When Ba₂NiO₆Te (R3̄m, No. 166) is calculated with r2SCAN, the largest atomic magnetic moment is 1.61 μB, the magnetization is 0.00 T and the energy of the lowest non-ferromagnetic order relative to the ferromagnetic state is -22 meV per magnetic atom.
When OsTa₃ (Fm3̄m, No. 225) is calculated with r2SCAN, the ρ is 18.25 g/cm3, the energy relative to competing phases is 68 meV per atom, the atomisation energy per atom is 8.30 eV atom⁻¹ and the density of states at the Fermi level is 0.42 per eV per atom.